Q: What does r2SCAN+rVV10 give for NaKSe (Pnma)?
A: The mean phonon frequency (K) is 112 cm-1, the mean phonon frequency (Na) is 165 cm-1 and the mean phonon frequency (Se) is 103 cm-1.

Task: estimate the PBEsol+SOC result for Mo2WV (Fm-3m).
Answer: plasma energy 7.4 eV, root mean square Fermi speed 0.80 ×10⁶ m/s, coupling weighted logarithmic mean phonon energy 24 meV, coupling weighted root mean square phonon energy 26 meV, lambda times mean square phonon energy 170 meV² and phonon energy below which half of lambda lies 27 meV

Task: estimate the HSE06+SOC result for valence-band holes in AgAsS (Pnma).
Answer: Seebeck coefficient at 600 K (doping 1e+18 per cm³) 462 μV/K, Seebeck coefficient at 600 K (doping 1e+19 per cm³) 291 μV/K, Seebeck coefficient at 600 K (doping 1e+20 per cm³) 127 μV/K and Seebeck coefficient at 600 K (doping 1e+21 per cm³) 75 μV/K

Task: estimate the HSE06+SOC result for cubic RhSi (P213).
Answer: undoped carriers of each sign (300 K) 4e+20 per cm³, undoped carriers of each sign (600 K) 4.5e+20 per cm³ and undoped carriers of each sign (900 K) 5.3e+20 per cm³

Task: estimate the r²SCAN result for SnZnP2O7 (P-1) (at T = 300 K).
Answer: cubic forces at classical thermal displacements percent of harmonic 14, four phonon percent of heat carrying phonons scattering 27 and tunnelling percent of conductivity 22

Task: estimate the r2SCAN+rVV10 result for cinnabar (HgS) (P3221) (at 300 K).
Answer: frequency below which heat is carried (50%) 28 cm-1 and frequency below which heat is carried (90%) 80 cm-1

Task: estimate the r²SCAN result for Tb2OS2 (P21/c) (remark: without LO-TO splitting).
Answer: highest zone-center phonon frequency 523 cm⁻¹

Task: estimate the r²SCAN result for Nb2Si2O12S (Cc) (remark: signs depend on the cell's orientation).
Answer: ions' part of the Pockels coefficient (r11) 1.64 pm/V, ions' part of the Pockels coefficient (r23) 1.49 pm/V, ions' part of the Pockels coefficient (r42) 1.17 pm/V, ions' part of the Pockels coefficient (r33) 0.92 pm/V, ions' part of the Pockels coefficient (r13) -0.84 pm/V and ions' part of the Pockels coefficient (r31) 0.94 pm/V

Q: What does r²SCAN give for calciotantite (Ta4CaO11)?
A: The largest longitudinal e is 0.00 C/m², the largest longitudinal d is 0.0 pC/N, the largest shear d is 3.0 pC/N, the size of hydrostatic d is 0.0 pC/N, the largest longitudinal g is 0.0 mV m/N and the largest thickness coupling k2 is 0.0 %.

Q: What does r2SCAN+rVV10 give for SnTeSe4 (P2/m) (at 300 K)?
A: The lattice thermal conductivity (a) is 4.7 W/(m K), the lattice thermal conductivity (b) is 5.5 W/(m K) and the lattice thermal conductivity (c) is 1.5 W/(m K).

Task: estimate the HSE06+SOC result for valence-band holes in InCd2CuS4 (I-42m).
Answer: Seebeck coefficient at 900 K (doping 1e+18 per cm³) 756 μV/K, Seebeck coefficient at 900 K (doping 1e+19 per cm³) 558 μV/K, Seebeck coefficient at 900 K (doping 1e+20 per cm³) 361 μV/K and Seebeck coefficient at 900 K (doping 1e+21 per cm³) 172 μV/K

Task: estimate the HSE06+SOC result for CdHgS2 (P-4m2).
Answer: undoped Seebeck coefficient with scattering by density of states (900 K) -650 μV/K

Q: What does r²SCAN give for BaSn(AsO4)2 (P-3)?
A: The electron Frohlich coupling is 3.17, the electron polaron binding is 132 meV, the electron polaron mass is 0.92 m_e, the hole Frohlich coupling is 6.98 and the mean longitudinal polar phonon is 40 meV.

Task: estimate the r2SCAN+SOC result for valence-band holes in LaBa2SbO6 (C2/m) (remark: The holes are so heavy that they may hop rather than move in bands, which the calculation assumes).
Answer: highest power factor over relaxation time (300 K) 23 ×10¹⁰ W/(m K² s), highest power factor over relaxation time (600 K) 27 ×10¹⁰ W/(m K² s) and highest power factor over relaxation time (900 K) 31 ×10¹⁰ W/(m K² s)

Q: What does r2SCAN and r2SCAN+rVV10 give for Cd2TeSe (P3m1)?
A: The electronic permittivity is 7.01, the ionic permittivity is 3.17, the refractive index is 2.65, the birefringence is 0.023, the reflectance below the gap is 0.204 and the electronic polarisability is 20.0 Å³ per formula unit.

Task: estimate the r²SCAN result for Ca(NH2)2 (P21/c) (remark: without LO-TO splitting).
Answer: highest zone-center phonon frequency 3489 cm⁻¹

Task: estimate the r2SCAN+U result for CrSeO3F (P-1) (at T = 600 K).
Answer: lattice thermal conductivity (a) 4.1 W/(m K), lattice thermal conductivity (b) 4.4 W/(m K) and lattice thermal conductivity (c) 4.5 W/(m K)

Task: estimate the HSE06+SOC result for mobile electrons in L12 Al3Y.
Answer: Seebeck coefficient at 300 K (doping 1e+18 per cm³) 1 μV/K, Seebeck coefficient at 300 K (doping 1e+19 per cm³) 1 μV/K, Seebeck coefficient at 300 K (doping 1e+20 per cm³) 1 μV/K and Seebeck coefficient at 300 K (doping 1e+21 per cm³) 1 μV/K

Task: estimate the r2SCAN+U+rVV10 and HSE06 result for Fe(N2H5)2(SO4)2 (P-1).
Answer: highest polar longitudinal frequency 3468 cm-1

Task: estimate the r2SCAN+rVV10 result for CuC3NH4I (P-1) (remark: without LO-TO splitting).
Answer: highest zone-center phonon frequency 3163 cm⁻¹

Q: What does r²SCAN give for GaInMgS4 (I-4)?
A: The mean on site force constant (Mg) is 109 N/m, the mean on site force constant (In) is 167 N/m, the mean on site force constant (Ga) is 182 N/m and the mean on site force constant (S) is 138 N/m.

Q: What does r2SCAN+U give for WP2O7 (Pa-3) (remark: has imaginary modes; without LO-TO splitting)?
A: The highest zone-center phonon frequency is 1307 cm⁻¹.

Q: What does HSE06+SOC give for Ga2Ca3P4 (C2/c)?
A: The undoped Seebeck coefficient with scattering by density of states (900 K) is 876 μV/K.

Q: What does r²SCAN give for MgCa2BaSi2O8 (P-3) (at T = 600 K)?
A: The frequency below which heat is carried in 100 nm grains (50%) is 108 cm-1 and the frequency below which heat is carried in 100 nm grains (90%) is 426 cm-1.